[r2SCAN] TiMoCN (#156): crystal density = 6.843 g/cc, average distance from each atom to its closest neighbor = 2.143 angstrom, lattice parameter along the a axis = 2.961 angstrom, lattice constant c = 5.427 angstrom, mean bond length between the Ti site and its 6 nearest neighbours = 2.158 angstrom